Simulation summary

r²SCAN on HSE06 geometries run on c-BN, titanium-on-boron substitution, charge -1, spin 1, about Td symmetry, nucleus: B with 4 N at 1.49 to 1.59 Å, 2.61 Å from the atom with the most spin, mean of 12 alike finished: nuclear quadrupole coupling constant of ¹¹B = -0.61 MHz, site spin magnetisation (Voronoi-cell integration) = 0.013 electrons